HSE06 run on monoclinic HfO2 (space group P2_1/c), point defect W_i, charge +3, spin 1/2, about C1 symmetry, nucleus: Hf with 7 O at 2.04 to 2.25 Å, 3.86 Å from the atom with the most spin (remark: hardly checked against measurements for such a metal; the isotropic part lacks core polarization) finished: isotropic ¹⁷⁷Hf hyperfine coupling a = 9.46 MHz, axial ¹⁷⁷Hf hyperfine coupling b (A∥ = a + 2b) = 0.67 MHz